Simulation summary

The (010) surface of SrCuMnSe3 (P21/m) (5.9 Å film) was studied in BEEF-vdW, where its electronic density of states near the Fermi level (within about 0.2 eV) equals 0.232 states/eV per atom, its spin polarization near E_F equals 89.10 % and its highest spin moment of any atom equals 3.794 μ_B.

The (100) surface of ScPdAuAg (I-4m2) (6.0 Å film) was studied in r²SCAN, where its electronic density of states near the Fermi level (within about 0.2 eV) equals 0.791 states/eV per atom.

Within PBEsol, the (001) surface plane of Sb5Se8 (F-43m) (17.5 Å film) (remark: doubtful: the cells may differ in a second way, such as a distortion that only some of them made, so their differences needn't come from the stated change) is found to have an electronic density of states near the Fermi level (within about 0.2 eV) of 0.260 states/eV per atom.

Within vdW-DF2, the (001) surface plane of Sr4RhPt (C2/c) (8.3 Å film) is found to have an electronic density of states near the Fermi level (within about 0.2 eV) of 0.564 states/eV per atom.

Nb3MoCN2 (Immm) was studied in MVS, where its electronic density of states near the Fermi level (within about 0.2 eV) equals 0.375 states/eV per atom.

A (0001) film of Ca4Pt2Pd (about 8 Å thick (on the ordered crystal's own axes)) was studied in PBEsol, where its electronic density of states near the Fermi level (within about 0.2 eV) equals 0.348 states/eV per atom.

Within r²SCAN+rVV10, the (101) surface of Ti2Co2Cu (P4/mbm) (10.5 Å film) is found to have an electronic density of states near the Fermi level (within about 0.2 eV) of 0.691 states/eV per atom.

The (11-20) surface plane of CaPtGa (P-6m2) (8.6 Å film) was studied in HSE06, where its electronic density of states near the Fermi level (within about 0.2 eV) equals 0.477 states/eV per atom.

Within rev-vdW-DF2, the (101) surface plane of PdAgSn4 (P4/mmm) (7.6 Å film) (remark: doubtful) is found to have an electronic density of states near the Fermi level (within about 0.2 eV) of 0.380 states/eV per atom.

Within r²SCAN+D3(BJ), the (001) surface of Zr8Cu (I4/mmm) (4.2 Å film) is found to have an electronic density of states near the Fermi level (within about 0.2 eV) of 0.984 states/eV per atom.

The (010) surface plane of GdRu2B2 (Fddd) (4.4 Å film) was studied in optPBE-vdW, where its electronic density of states near the Fermi level (within about 0.2 eV) equals 0.778 states/eV per atom, its spin polarization near E_F equals -6.43 % and its highest spin moment of any atom equals 6.752 μ_B.

Within GAM, a (010) film of Pd3Te2 (about 11 Å thick) is found to have an electronic density of states near the Fermi level (within about 0.2 eV) of 0.615 states/eV per atom.

Within r²SCAN, the (100) surface plane of paramontroseite VO2 (4.6 Å film) is found to have an electronic density of states near the Fermi level (within about 0.2 eV) of 0.271 states/eV per atom, a spin polarization near E_F of 100 % and a highest spin moment of any atom of 0.907 μ_B.

Within r²SCAN, the (110) surface of V3Fe2 (P4/mmm) (4.1 Å film) (remark: doubtful) is found to have an electronic density of states near the Fermi level (within about 0.2 eV) of 0.868 states/eV per atom, a spin polarization near E_F of -2.69 % and a highest spin moment of any atom of 2.002 μ_B.

Ru4Pt (P6_3/mmc) was studied in r²SCAN+rVV10+SOC, where its electronic density of states near the Fermi level (within about 0.2 eV) equals 0.932 states/eV per atom.

Hf4AuGeN2 (P-6m2) was studied in PBEsol, where its electronic density of states near the Fermi level (within about 0.2 eV) equals 0.356 states/eV per atom, its arithmetic mean of the Voigt and Reuss shear moduli equals 92.30 GPa, its isotropic Young's modulus in the Voigt–Reuss–Hill (VRH) scheme equals 237.9 GPa, its elastic constant C11 equals 293.1 GPa, its elastic constant C12 equals 119.5 GPa and its elastic constant C13 equals 136.8 GPa.

Within r²SCAN+SOC, the (100) surface plane of Au3Ag8 (C2/m) (13.1 Å film) is found to have an electronic density of states near the Fermi level (within about 0.2 eV) of 0.277 states/eV per atom.

The (10-10) surface plane of PdNiSn2 (P-3m1) (10.4 Å film) was studied in BEEF-vdW (remark: doubtful), where its electronic density of states near the Fermi level (within about 0.2 eV) equals 0.496 states/eV per atom.

Within AM05, a slab cut parallel to the (10-10) plane of Y3PtZn3Si2 (about 12 Å thick (on the ordered crystal's own axes)) is found to have an electronic density of states near the Fermi level (within about 0.2 eV) of 0.495 states/eV per atom.

The (110) surface plane of Ru3RhAl4 (P4/mmm) (8.4 Å film) was studied in r²SCAN+SOC, where its electronic density of states near the Fermi level (within about 0.2 eV) equals 0.712 states/eV per atom.

VRh3 (P63/mmc) was studied in r²SCAN, where its electronic density of states near the Fermi level (within about 0.2 eV) equals 0.614 states/eV per atom.

A slab cut parallel to the (110) plane of Ir4Co5 (about 11 Å thick ({100} on the underlying cubic axes)) was studied in r²SCAN, where its electronic density of states near the Fermi level (within about 0.2 eV) equals 1.103 states/eV per atom, its spin polarization near E_F equals -24.52 % and its highest spin moment of any atom equals 2.107 μ_B.

Mg8Bi (I4/mmm) was studied in LDA, where its electronic density of states near the Fermi level (within about 0.2 eV) equals 0.410 states/eV per atom.

The (110) surface plane of ZrCuGa (F-43m) (10.5 Å film) was studied in PBEsol, where its electronic density of states near the Fermi level (within about 0.2 eV) equals 0.558 states/eV per atom.

A (010) film of Ag5Cu (about 8 Å thick ({11-20} on the underlying hexagonal axes)) was studied in HSE06, where its electronic density of states near the Fermi level (within about 0.2 eV) equals 0.234 states/eV per atom.

The (010) surface plane of MgAg5Ga6 (C2/m) (13.2 Å film) was studied in HISS, where its electronic density of states near the Fermi level (within about 0.2 eV) equals 0.297 states/eV per atom.

Within r²SCAN, a slab cut parallel to the (10-10) plane of RuCoCu (about 9 Å thick, with Pt for the outermost Cu) is found to have an electronic density of states near the Fermi level (within about 0.2 eV) of 0.842 states/eV per atom, a spin polarization near E_F of -9.55 % and a highest spin moment of any atom of 2.120 μ_B.

Within optPBE-vdW, a slab cut parallel to the (001) plane of ScPdGa (about 8 Å thick, with Si for the outermost Ga) is found to have an electronic density of states near the Fermi level (within about 0.2 eV) of 0.587 states/eV per atom.

The (100) surface of TiCu3 (Pmmn) (8.5 Å film) was studied in HSE06, where its electronic density of states near the Fermi level (within about 0.2 eV) equals 0.528 states/eV per atom.

The (100) surface of Pd13Sn2 (P-1) (9.0 Å film) was studied in PBEsol, where its electronic density of states near the Fermi level (within about 0.2 eV) equals 1.095 states/eV per atom.

The (100) surface plane of Ti5Te (Cmmm) (6.0 Å film) was studied in MVS, where its electronic density of states near the Fermi level (within about 0.2 eV) equals 1.210 states/eV per atom.

Within PBEsol, a slab cut parallel to the (110) plane of La5CS4 (about 13 Å thick ({210} on the underlying cubic axes)) is found to have an electronic density of states near the Fermi level (within about 0.2 eV) of 0.435 states/eV per atom.